Computed values

Q: What does r²SCAN give for a Si vacancy with added 2 H near the interface of SiO$_{2}$ on Si$_{0.75}$Ge$_{0.25}$(001) strained to Si (3.5 angstroms inside the Si$_{0.75}$Ge$_{0.25}$ from interface 1) (remark: one site in one model; shallow levels aren't counted)?
A: The thermodynamically stable charge state for E$_{F}$ at the Si$_{0.75}$Ge$_{0.25}$ valence band maximum is 0.00 e and the stable charge state for the Fermi level at the Si$_{0.75}$Ge$_{0.25}$ conduction band minimum is -1 e.